formula & case & functional & remark & relative energy with respect to the polar structure [meV per 10-atom cell] \\
\hline
CuInP$_{2}$S$_{6}$ single layer adopting the CuInP$_{2}$S$_{6}$-type lattice & ε$_{xx}$ = ε$_{yy}$ = -1%, non-polar configuration with a and b of the polar phase & r2SCAN+rVV10 & not checked against measurements & 221.32 \\
CuInP2S6-type monolayer of CuInP2Se6 & in a form with no polar shift, on the polar form's lattice & HSE06 on r2SCAN+rVV10 geometries & not checked against measurements & 105.75 \\